Calculated properties

Cd$_{3}$ZnO$_{4}$ [C2/m] by DFT (PBE) → ΔE relative to the C2/m configuration 0.000 meV per atom
Ti$_{2}$CN [C2/m], R$\bar{3}$m ordering by PET-OMat-S (machine-learned potential) → ΔE relative to the C2/m configuration -0.694 meV per atom
NaLiY$_{2}$S$_{4}$ [P1], Cm ordering by DFT-LDA (remark: doubtful: it includes the strain energy of another functional's geometry) → ΔE relative to the C2/m configuration 25.21 meV per atom
Pb$_{2}$SeTe [C2/m], R$\bar{3}$m ordering by PET-OMat-S (machine-learned potential) → ΔE relative to the C2/m configuration -8.878 meV per atom
Pb$_{2}$ScTaS$_{6}$ [Pmma] by DFT-LDA (remark: doubtful: it includes the strain energy of another functional's geometry) → ΔE relative to the C2/m configuration 12.15 meV per atom
YScN2 [C2/m], R-3m order by DFT-LDA (remark: doubtful: it includes the strain energy of another functional's geometry) → ΔE relative to the C2/m configuration -10.15 meV per atom
YSc$_{2}$In$_{2}$N$_{5}$ [Cm] by DFT (PBE) (remark: doubtful: it includes the strain energy of another functional's geometry) → ΔE relative to the C2/m configuration 4.782 meV per atom
Pb3Se2Te [C2/m], Immm order by DFT (PBE) → ΔE relative to the C2/m configuration 4.748 meV per atom
TiNb$_{2}$N$_{3}$ [C2/c] by PW91 (remark: doubtful: it includes the strain energy of another functional's geometry) → ΔE relative to the C2/m configuration 6.461 meV per atom
Pb$_{4}$S$_{3}$Te [Cc], P1-ordered, unlike-pair fraction 42% by DFT (PBE) → ΔE relative to the C2/m configuration -0.288 meV per atom
MoSeTe [Imm2], Imm2-ordered, unlike-pair fraction 65% by PET-MAD-S 1.6 (machine-learned potential) (remark: doubtful: it includes the strain energy of another functional's geometry) → ΔE relative to the C2/m configuration -3.489 meV per atom
MgZnO$_{2}$ [C2/c] by SevenNet-l3i5+D3(BJ) (machine-learned potential) → ΔE relative to the C2/m configuration -0.098 meV per atom
K$_{2}$ClBr [P4/mmm] by DFT (PBEsol) → ΔE relative to the C2/m configuration 4.662 meV per atom
Pb$_{2}$STe [C2] by SevenNet-0 (machine-learned potential) → ΔE relative to the C2/m configuration 0.602 meV per atom
Zr$_{2}$CN [C2/m] by SevenNet-0 (machine-learned potential) → ΔE relative to the C2/m configuration -2.729 meV per atom
PtSSe [P1] by PET-OMAD-S (machine-learned potential) (remark: doubtful: it includes the strain energy of another functional's geometry) → ΔE relative to the C2/m configuration 1.476 meV per atom
LuAg$_{2}$GaO$_{4}$ [P$\bar{1}$], P$\bar{1}$ ordering by r2SCAN meta-GGA (remark: doubtful: it includes the strain energy of another functional's geometry) → ΔE relative to the C2/m configuration -13.29 meV per atom